LaGa2 [I41/amd]
functional: r2SCAN
La 5d partial density of states at the Fermi level per eV per La atom: 0.95
La 4f partial density of states at the Fermi level per eV per La atom: 0.074
Ga 4s partial density of states at the Fermi level per eV per Ga atom: 0.013
Ga 4p partial density of states at the Fermi level per eV per Ga atom: 0.32

Pt2Te3 [R-3c]
functional: r²SCAN+rVV10
Pt 5d partial density of states at the Fermi level per eV per Pt atom: 0.38
Te 5s partial density of states at the Fermi level per eV per Te atom: 0.050
Te 5p partial density of states at the Fermi level per eV per Te atom: 0.40

Cu5SnAs [P4/mmm]
functional: r2SCAN
Cu 3d partial density of states at the Fermi level per eV per Cu atom: 0.11
Sn 5s partial density of states at the Fermi level per eV per Sn atom: 0.078
Sn 5p partial density of states at the Fermi level per eV per Sn atom: 0.47
As 4s partial density of states at the Fermi level per eV per As atom: 0.023
As 4p partial density of states at the Fermi level per eV per As atom: 0.42

MoAlSb [I4mm]
functional: r2SCAN
Mo 4d partial density of states at the Fermi level per eV per Mo atom: 0.20
Al 3p partial density of states at the Fermi level per eV per Al atom: 0.036
Sb 5s partial density of states at the Fermi level per eV per Sb atom: 0.001
Sb 5p partial density of states at the Fermi level per eV per Sb atom: 0.032

Y6Bi3SbTe2 [C2/m]
functional: r²SCAN+rVV10
Te 5p partial density of states at the Fermi level per eV per Te atom: 0.061

Y$_3$NiAl$_5$ [P$\bar{6}$2m]
functional: r2SCAN
Y 4d partial density of states at the Fermi level per eV per Y atom: 0.42
Ni 3d partial density of states at the Fermi level per eV per Ni atom: 0.22
Al 3p partial density of states at the Fermi level per eV per Al atom: 0.17

CaCu2In2 [C2/m]
functional: r2SCAN
Ca 3d partial density of states at the Fermi level per eV per Ca atom: 0.40
Cu 3d partial density of states at the Fermi level per eV per Cu atom: 0.090
In 5s partial density of states at the Fermi level per eV per In atom: 0.073
In 5p partial density of states at the Fermi level per eV per In atom: 0.63

Zr$_2$Pt [Pnma]
functional: r2SCAN
Zr 4d partial density of states at the Fermi level per eV per Zr atom: 0.97
Pt 5d partial density of states at the Fermi level per eV per Pt atom: 0.21

Ga2ZnFeBa [P4/mmm]
functional: r2SCAN
Ba 5d partial density of states at the Fermi level per eV per Ba atom: 0.29
Fe 3d partial density of states at the Fermi level per eV per Fe atom: 0.14
Zn 3d partial density of states at the Fermi level per eV per Zn atom: 0.005
Ga 4s partial density of states at the Fermi level per eV per Ga atom: 0.003
Ga 4p partial density of states at the Fermi level per eV per Ga atom: 0.089

Sr2Ir3AgGa4 [P-4m2]
functional: r2SCAN
Sr 4d partial density of states at the Fermi level per eV per Sr atom: 0.31
Ir 5d partial density of states at the Fermi level per eV per Ir atom: 0.49
Ag 4d partial density of states at the Fermi level per eV per Ag atom: 0.078
Ga 4s partial density of states at the Fermi level per eV per Ga atom: 0.057
Ga 4p partial density of states at the Fermi level per eV per Ga atom: 0.41

Ca$_{12}$Pd$_6$Bi [Im$\bar{3}$]
functional: r2SCAN
Ca 3d partial density of states at the Fermi level per eV per Ca atom: 0.41
Pd 4d partial density of states at the Fermi level per eV per Pd atom: 0.096
Bi 6s partial density of states at the Fermi level per eV per Bi atom: 0.007
Bi 6p partial density of states at the Fermi level per eV per Bi atom: 0.19

AgMg$_5$S$_6$ [C2/m]
functional: r2SCAN
Ag 4d partial density of states at the Fermi level per eV per Ag atom: 0.85
S 3p partial density of states at the Fermi level per eV per S atom: 0.54

Zr$_3$Ti$_3$NiAs$_2$ [P$\bar{6}$2m]
functional: r2SCAN
Zr 4d partial density of states at the Fermi level per eV per Zr atom: 0.81
Ti 3d partial density of states at the Fermi level per eV per Ti atom: 1.05
Ni 3d partial density of states at the Fermi level per eV per Ni atom: 0.51
As 4s partial density of states at the Fermi level per eV per As atom: 0.009
As 4p partial density of states at the Fermi level per eV per As atom: 0.062

Ba$_3$Ga$_4$Sn$_7$ [C2/m]
functional: r2SCAN
Ba 5d partial density of states at the Fermi level per eV per Ba atom: 0.27
Ga 4s partial density of states at the Fermi level per eV per Ga atom: 0.091
Ga 4p partial density of states at the Fermi level per eV per Ga atom: 0.20
Sn 5s partial density of states at the Fermi level per eV per Sn atom: 0.064
Sn 5p partial density of states at the Fermi level per eV per Sn atom: 0.29

MnPd$_4$ [I4/m]
functional: r2SCAN
Mn 3d partial density of states at the Fermi level per eV per Mn atom: 0.15
Pd 4d partial density of states at the Fermi level per eV per Pd atom: 1.09

Ti3Fe2Co [P4/mmm]
functional: r2SCAN
Ti 3d partial density of states at the Fermi level per eV per Ti atom: 0.36
Fe 3d partial density of states at the Fermi level per eV per Fe atom: 0.45
Co 3d partial density of states at the Fermi level per eV per Co atom: 0.21

Sr6PtAu3 [P21/c]
functional: r2SCAN
Sr 4d partial density of states at the Fermi level per eV per Sr atom: 0.50
Pt 5d partial density of states at the Fermi level per eV per Pt atom: 0.051
Au 5d partial density of states at the Fermi level per eV per Au atom: 0.023

SrInAl [C2/m]
functional: r2SCAN
Sr 4d partial density of states at the Fermi level per eV per Sr atom: 0.24
In 5s partial density of states at the Fermi level per eV per In atom: 0.055
In 5p partial density of states at the Fermi level per eV per In atom: 0.16
Al 3p partial density of states at the Fermi level per eV per Al atom: 0.19

Ti3RhPtIn3 [P-6]
functional: r2SCAN
Ti 3d partial density of states at the Fermi level per eV per Ti atom: 0.81
Rh 4d partial density of states at the Fermi level per eV per Rh atom: 0.28
Pt 5d partial density of states at the Fermi level per eV per Pt atom: 0.28
In 5s partial density of states at the Fermi level per eV per In atom: 0.025
In 5p partial density of states at the Fermi level per eV per In atom: 0.14

Cu$_5$As [P$\bar{6}$2m]
functional: r2SCAN
Cu 3d partial density of states at the Fermi level per eV per Cu atom: 0.13
As 4s partial density of states at the Fermi level per eV per As atom: 0.079
As 4p partial density of states at the Fermi level per eV per As atom: 0.61

HfZrAu$_2$Ge$_4$ [P4mm]
functional: r2SCAN
Hf 5d partial density of states at the Fermi level per eV per Hf atom: 0.64
Zr 4d partial density of states at the Fermi level per eV per Zr atom: 0.72
Au 5d partial density of states at the Fermi level per eV per Au atom: 0.13
Ge 4s partial density of states at the Fermi level per eV per Ge atom: 0.025
Ge 4p partial density of states at the Fermi level per eV per Ge atom: 0.27

Co3Ge2 [P-6m2]
functional: r2SCAN
Co 3d partial density of states at the Fermi level per eV per Co atom: 1.23
Ge 4s partial density of states at the Fermi level per eV per Ge atom: 0.032
Ge 4p partial density of states at the Fermi level per eV per Ge atom: 0.26

AgCu$_3$S$_3$ [R$\bar{3}$]
functional: r2SCAN
Ag 4d partial density of states at the Fermi level per eV per Ag atom: 0.26
Cu 3d partial density of states at the Fermi level per eV per Cu atom: 0.68
S 3p partial density of states at the Fermi level per eV per S atom: 0.95

Li$_6$Sr$_3$Pb$_5$ [Immm]
functional: r2SCAN
Sr 4d partial density of states at the Fermi level per eV per Sr atom: 0.32
Pb 6s partial density of states at the Fermi level per eV per Pb atom: 0.020
Pb 6p partial density of states at the Fermi level per eV per Pb atom: 0.63